Simulation summary

According to r2SCAN+D4, MoO₂I₂ in C2/c, No. 15 has a density of 5.05 g/cm³ and a states at Fermi level of 0.11 per eV per atom. At the HSE06 hybrid DFT level, Sr₂C₃ in C2/m, No. 12 shows a theoretical band gap of 1.6 eV. At the r2SCAN meta-GGA level, TaV₂In in F-43m, No. 216 shows a formation energy of 0.1 eV/atom. According to r2SCAN meta-GGA, WRuIr₂Pt in P2₁/m, No. 11 has a formation energy of -0.2 eV/atom. At the PET-MAD, harmonic, on a structure that the potential relaxed and DFT didn't level, Y2Cu5Bi in Amm2 shows a lowest optical phonon at Γ (negative if imaginary) by a learned potential of 6 cm⁻¹, a highest phonon at Γ without the LO shift by a learned potential of 281 cm⁻¹, a lowest phonon among the waves that double the cell (negative if imaginary) by a learned potential of 3 cm⁻¹, a most imaginary phonon (negative, or 0 if there is none) by a learned potential of 0 cm⁻¹, a top of the phonon spectrum by a learned potential of 296 cm⁻¹ and a mean phonon frequency by a learned potential of 138 cm⁻¹. According to r2SCAN meta-GGA, Ca3AsP in Pnma has a formation energy of -1.3 eV/atom. At the r2SCAN+rVV10 level, AgInO(AsO4) in P21/m shows a largest atomic moment of 0.38 μB and a magnetisation of 0.00 T. According to r2SCAN meta-GGA, YFe3Ir2 in P6/mmm has a volume of 16 Å³/atom.